DFT results

compound & space group & case & method & remark & result & experiment \\
\hline
tetragonal LaLuV$_{2}$O$_{8}$ & I$\bar{4}$m2, no. 119 & - & DFT (r2SCAN) & doubtful & hole mass (harmonic mean over directions) 1.465 m_e & - \\
WReO6 & P4/mmm & - & DFT (r2SCAN) & doubtful: it includes the strain energy of another functional's geometry & formation energy -1.97 eV per atom & - \\
hexagonal GaN & P$\bar{6}$m2, no. 187 & - & rVV10 & - & bulk modulus 84 GPa & GaN (wurtzite, P63mc): bulk modulus 195 GPa \\
hexagonal InSb & P6$_{3}$/mmc, no. 194 & - & DFT (PBEsol) & - & formation energy 0.03 eV per atom & InSb (zincblende, F-43m): formation enthalpy -29.3 kJ/mol (298 K) \\
Mo3ReS8 & Pmm2, no. 25 & -4.5% biaxial strain in the (010) plane & GFN1-xTB (tight binding) & doubtful: it relaxed to a cell whose proportions differ from the given one's by over 8% & volume 16.4 Å³ per atom & - \\
tetragonal Zr$_{4}$TaC$_{5}$ & I4/mmm, no. 139 & - & SevenNet-0 (machine-learned potential) & - & volume 12.7 Å³ per atom & - \\
trigonal Ga$_{2}$AlN$_{3}$ & P3m1, no. 156 & ordered P3m1 structure with 33% unlike-atom pairs & TPSS & doubtful: it includes the strain energy of another functional's geometry & energy relative to the P3m1 order with 17% unlike pairs 0.374 meV/atom & - \\
GdOBr & P4/nmm & -1% biaxial strain in the (001) plane & SevenNet-l3i5+D3(BJ) (machine-learned potential) & without LO-TO splitting & highest zone-center phonon 501 cm⁻¹ & - \\
rock-salt SrTe & - & - & DFT (PBEsol) & - & electron effective mass 0.33 electron masses & - \\
LaLuAl2O6 & P-3m1 & at 12 GPa & DFT (r2SCAN) & - & change in volume -5.921 % & - \\
rhombohedral CoNi$_{2}$Cu$_{2}$ & R3m, no. 160 & - & DFT (PBE) & - & magnetic moment 0.52 μB per atom & - \\
rhombohedral ordered Ga$_{0.5}$In$_{0.5}$P$_{0.5}$Sb$_{0.5}$ & R3m, no. 160 & uniaxial strain ε = +0.8% along [0001] & DFT (PBEsol) & - & energy relative to the unstrained cell 0.523 meV/atom; uniaxial stress, positive in tension 0.822 GPa & - \\
trigonal PbCd$_{2}$Se$_{3}$ & P$\bar{3}$m1, no. 164 & - & DFT (r2SCAN) & - & volume 25.1 Å³ per atom & - \\
orthorhombic HfZr$_{2}$SiO$_{8}$ & Amm2, no. 38 & - & MACE-MPA-0 (machine-learned potential) & - & volume 11.2 Å³ per atom & - \\
μ-Nb$_{6}$Fe$_{7}$ & - & biaxial ε$_{∥}$ = -1%, (0001) plane & DFT (PBE) & - & density of states within about 0.4 eV of the Fermi level 1.171 states/eV per atom; spin polarisation near the Fermi level -5.63 %; largest spin moment on one atom 1.393 μB; energy relative to the unstrained cell 3.412 meV/atom; mean in-plane stress, positive in tension -3.587 GPa & - \\
monoclinic Fe$_{2}$PtNi & P2/m, no. 10 & biaxial ε$_{∥}$ = -1.5%, (001) plane & DFT (PBE) & - & magnetic moment 1.58 μB per atom & - \\
tetragonal ZnGeO$_{2}$ & P4/nmm, no. 129 & - & rVV10 & - & lowest optical phonon at the zone centre (negative if imaginary) -131.8 cm⁻¹ & - \\
tetragonal Ba$_{2}$PbHf$_{3}$O$_{9}$ & P4/mmm, no. 123 & under an applied pressure of 5 GPa & DFT (PBE) & - & volume 14.3 Å³ per atom & - \\
tetragonal CdGa$_{2}$O$_{4}$ & I$\bar{4}$, no. 82 & under an applied pressure of 4 GPa & DFT (PBEsol) & - & hole mass (harmonic mean over directions) 0.747 m_e & - \\
γ''-FeN & - & - & DFT (r2SCAN) & without LO-TO splitting & highest zone-center phonon 659 cm⁻¹ & - \\
monoclinic ordered Sn$_{0.25}$Ge$_{0.5}$Si$_{0.25}$O$_{2}$ & C2, no. 5 & biaxial ε$_{∥}$ = +1.5%, (100) plane & DFT (PBEsol) & - & longest distance from Ge to its first shell of neighbours 1.758 Å; strain normal to the (100) plane -0.754 % & - \\
TiVO4 & Pmmm & -1% biaxial strain in the (001) plane & DFT (PBE) & - & lattice constant a 2.881 Å; lattice constant b 6.469 Å; lattice constant c 6.567 Å; density 4.418 g/cm³; mean distance to the nearest neighbour 1.930 Å; shortest distance from Ti to its first shell of neighbours 1.921 Å & - \\
δ-NbN & - & - & WC & - & mean Fermi velocity 8.940 10⁵ m/s & - \\
trigonal HfMoN & P3m1, no. 156 & - & TPSS & - & density of states within about 0.2 eV of the Fermi level 0.315 states/eV per atom; mean Fermi velocity 5.682 10⁵ m/s & - \\